First-principles data

transition-state theory on rev-vdW-DF2//r²SCAN+rVV10 (no better than guessing on published processes) gives the initial uptake of HfCl4 after the inhibitor acetylacetone (enol) (100 Pa; a layer with a one-molecule gap in each cell wherever it stays) on bare Cu(111) versus methylated amorphous SiO2 (a model of SiOCH), with 2.8 Si-CH3 and 1.4 OH per nm² (precursor pressure of 10 Pa) (remark: this method missed its lab check on sticking probabilities; first steps on ideal surfaces, not a film's selectivity; one patch of a glass that a learned potential made; the limits are for a further step that takes 1 s or no time; the slab may have a lower form; this approach missed its lab check on selectivity; uptake on Cu(111) may be too high) a lower limit of log10 of the uptake-rate ratio Cu(111)/SiOCH at 150 °C of -7.3, a lower limit of log10 of the uptake-rate ratio Cu(111)/SiOCH at 250 °C of -8.1, a lower limit of log10 of the uptake-rate ratio Cu(111)/SiOCH at 350 °C of -8.7, an upper end of the range of log10(rate on Cu(111) / rate on SiOCH) for uptake at 150 °C of 1.5, an upper end of the range of log10(rate on Cu(111) / rate on SiOCH) for uptake at 250 °C of 2.0 and an upper end of the range of log10(rate on Cu(111) / rate on SiOCH) for uptake at 350 °C of 2.3.